{"formula": "non-crystalline SiO2 carrying 4.1 OH per nm² of surface", "case": "C atom (in a molecule with no bond to the surface; bonded to 2 O and C) of intact adsorbed acetic acid, coverage 0.69 × 10¹⁴ cm⁻²", "xc": "HSE06 ΔSCF on r2SCAN+rVV10 geometries", "remark": "not checked against measurements; one small patch, and a learned potential made the glass; the surface is metastable, as it has a lower form", "C 1s core-level shift with respect to C bound to 2 O and another C in gaseous AcOH [eV]": 0.09}
{"formula": "tungsten carbide", "sg": "P-6m2", "case": "Mn diffusion by exchange with a vacancy, C-site substitutional–vacancy pair, vacancy also on the C site", "xc": "r²SCAN", "remark": "not checked against measurements", "Eb(solute–vacancy), with Eb > 0 for attraction [eV]": 0.26}
{"formula": "otherwise clean Si(111)-2×2 with adatoms", "case": "reaction H* + H* → H2(g) (recombinative desorption) at an adatom and the nearest rest atom (Si-H and Ge-H), in-plane supercell area 1.54 nm²", "xc": "r2SCAN+rVV10", "remark": "not checked against measurements", "reaction energy to the separated products [eV]": 1.24, "pre-desorption reaction energy (to adsorbed products) [eV]": 1.18, "energy cost of desorbing the gaseous product from the surface [eV]": 0.06}
{"formula": "cyclo[CH(SiCl)CHCHCHCH] adsorbed on Sc/Si-terminated ScSi(010) (axes c < a < b)", "xc": "rev-vdW-DF2", "remark": "the program warned about an electronic state; some starts fell apart, so it may be short-lived", "net Bader charge of the adsorbate [e]": -1.66, "adsorption-induced work function change at a coverage of one adsorbate per 1.16 nm² [eV]": 0.85, "ω_max of the adsorbate (harmonic) [cm⁻¹]": 3094}
{"formula": "silver", "sg": "Fm-3m", "case": "[1-10] step on the (110) surface, obtained from the unreconstructed stepped (7 7 -1) surface with single-layer steps and 14.2 Å terraces", "xc": "r2SCAN+rVV10 on rescaled PBEsol geometries", "remark": "this method missed its lab check; not converged with the slab's thickness or the k-mesh", "step energy per repeat unit along the edge [meV]": 1, "E_step per unit length [meV/Å]": 0.3}
{"formula": "amorphous In-Ga-Zn oxide (In:Ga:Zn = 1:1:4)", "case": "Zn atom (bonded to 4 O; 2.47 Å from the defect) at interstitial H (charge -1; as a hydroxyl; nearest metals Zn at 2.5 Å, In at 2.5 Å, Zn at 2.6 Å, Zn at 2.6 Å and In at 2.7 Å)", "xc": "LAK on r2SCAN geometries", "remark": "such values missed their lab check; a learned potential made the glass; it may ionize in a larger cell; metals trap two of the electrons, and in HSE06 such forms are almost never as stable as charge +1; includes a lasting rearrangement of the glass", "zinc-67 quadrupolar coupling C_Q [MHz]": 37.5}
{"formula": "O/TiN(111) (1 ML in bulk-continuation N sites, 1/3 of the O present as OH)", "case": "O atom (bonded to Ti of the surface) of reacted N2O (split into N2 (with no bond to the surface) and O (on Ti)), coverage 1.08 × 10¹⁴ cm⁻²", "xc": "r2SCAN ΔSCF on r2SCAN+rVV10 geometries", "remark": "its lab check passed, but had no case like this; an idealized termination; other products may be lower", "binding energy of the O 1s photoemission line (zero at the Fermi level, calibrated using one measured line) [eV]": 529.19}
{"formula": "non-crystalline RuO2 skin on Ru(0001) carrying 3.8 OH groups per nm² (native oxide of ruthenium, modelled)", "case": "reaction O-H* + MoOCl4 → O-MoOCl3* + HCl, surface cell area 1.57 nm², p = 10 Pa", "xc": "transition-state theory on rev-vdW-DF2//r2SCAN+rVV10", "remark": "this method missed its lab check on sticking probabilities; includes a rearrangement of the surface; its electronic state is in doubt; one patch of a glass that a learned potential made; other bonds change too; with estimated vibrations", "log10 of net reaction events per site per second at 150 °C, disregarding competing reactions": 3.9, "log10 of net reaction events per site per second at 250 °C, disregarding competing reactions": 4.2, "log10 of net reaction events per site per second at 350 °C, disregarding competing reactions": 4.1, "log10 of net reaction events per site per second at 450 °C, disregarding competing reactions": 4.1}